Computed values

When the (100) ordered HgTe₀.₅S₀.₅ surface (space group P-4m2) (HgTe termination above HgS) is calculated with r²SCAN+rVV10, the work function is 5.02 eV.
We ran r²SCAN on the (110) Ru₃TaSc₂ surface (space group Cmmm) (half a layer of Sc termination above Ru and Sc) and found that its work function is 3.52 eV.
When the (010) Sn₂ZnBa surface (space group Cmcm) (Zn termination above 2 Sn) is calculated with r²SCAN, the work function is 3.95 eV.
When the (101) Au₂AgCuMg₂Sc₂ surface (space group P-4m2) (half a layer of CuAg termination above 2 Sc) is calculated with r²SCAN, the work function is 3.42 eV.
When the (001) surface of YRh2Ge2 (space group I4/mmm) (ending in Y over Ge) is calculated with r²SCAN, the work function is 2.74 eV.
We ran r²SCAN on the (001) surface of La14MgIn (space group P4/mmm) (ending in 4 La over 4 La and La2MgIn) and found that its work function is 2.82 eV.
When the (0001) Sn₃AgCe₅ surface (space group P6₃/mcm) (Ce₂Ag termination above Ce₃Sn₃) is calculated with r²SCAN, the work function is 2.79 eV.
When the (111) AuLi₂Ge surface (space group F-43m) (Li termination above Ge) is calculated with r²SCAN, the work function is 2.84 eV.
When the (310) Co₅Ti₃B₂ surface (space group P4/mbm) (half a layer of Co termination above 2 Co, 2 Co, CoB, Ti, Ti, Ti₂Co₂B₂, Ti, Ti, CoB, 2 Co, 2 Co, 2 Co and CoB) is calculated with r²SCAN, the work function is 4.38 eV.
When the (011) SnBa₃O surface (space group Imma) (half a layer of O termination above Ba) is calculated with r²SCAN+rVV10, the work function is 2.55 eV.
When the (010) NiCaGe₂ surface (space group Cmcm) (Ge termination above Ca) is calculated with r²SCAN, the work function is 4.25 eV.
When the (10-11) Fe₂Mn₃Si₃ surface (space group P6₃/mcm) (Mn termination above FeSi) is calculated with r²SCAN, the work function is 4.18 eV.
When the (001) RhRu₂YB₂ surface (space group Cmmm) (YB₂ termination above Ru₂Rh) is calculated with r²SCAN, the work function is 2.16 eV.
We ran r²SCAN+rVV10 on the (001) surface of La6Ir2TeSe3 (space group C2/m) (ending in Te over La) and found that its work function is 4.41 eV.
When the (010) RhY₂B₁₀ surface (space group Pbam) (B termination above Rh) is calculated with r²SCAN, the work function is 4.55 eV.
When the (20-1) PdNiLa₃ surface (space group C2/m) (La termination above La, La and Ni) is calculated with r²SCAN, the work function is 2.73 eV.
We ran r²SCAN on the (101) surface of LaPt2Ge2 (space group P4/nmm) (ending in half a plane of La over PtGe) and found that its work function is 3.10 eV.
When the (10-11) SnZnSbAs surface (space group R3m) (half a layer of Zn termination above As) is calculated with r²SCAN+rVV10, the work function is 4.93 eV.
When the (10-1) TiZr₂Te₆ surface (space group C2/m) (Te termination above Zr) is calculated with r²SCAN+rVV10, the work function is 5.09 eV.
When the (001) surface of Fe4AlSi3 (space group P4/mmm) (ending in 2 Fe over 2 Si) is calculated with r²SCAN, the work function is 4.21 eV.
We ran r²SCAN on the (10-10) CuYSi surface (space group P6₃/mmc) (2 Y termination above CuSi) and found that its work function is 2.73 eV.
We ran r²SCAN on the (001) Rh₂BaGeP surface (space group I4mm) (half a layer of Ba termination above P) and found that its work function is 1.73 eV.
We ran r²SCAN on the (011) surface of Y3MgAgAu2Ga2 (space group Amm2) (ending in YAg over Ga) and found that its work function is 3.76 eV.
We ran r²SCAN on the (10-10) Ga₃Pd₂Y surface (space group P6/mmm) (YGa termination above Pd) and found that its work function is 3.69 eV.
When the (10-10) Bi₃Ca₉N₂ surface (space group P-3m1) (half a layer of CaBi termination above 2 Ca) is calculated with r²SCAN+rVV10, the work function is 2.98 eV.
When the (110) GaRhRuTi surface (space group F-43m) (GaRhRuTi termination above GaRhRuTi) is calculated with r²SCAN, the work function is 4.46 eV.
When the (10-10) Ir₂Ru surface (space group P-3m1) (half a layer of Ru termination above Ir) is calculated with r²SCAN, the work function is 4.99 eV.
When the (103) Au₂V₃ surface (space group I4/mmm) (V termination above V and Au) is calculated with r²SCAN, the work function is 3.88 eV.
When the (100) surface of BaSr2SnO (space group P4/mmm) (ending in SrSn over BaSrO) is calculated with r²SCAN+rVV10, the work function is 3.28 eV.
When the (100) CeCo4B4-type Rh₄YB₄ surface (half a layer of Rh termination above B) is calculated with r²SCAN, the work function is 4.30 eV.
We ran r²SCAN on the (01-12) Ag₂Sr₃ surface (space group R-3) (Ag termination above Sr) and found that its work function is 2.98 eV.
When the (10-10) Zr₅Te₆ surface (space group P-3m1) (Te termination above 2 Te, 2 Zr and Zr) is calculated with r²SCAN+rVV10, the work function is 4.26 eV.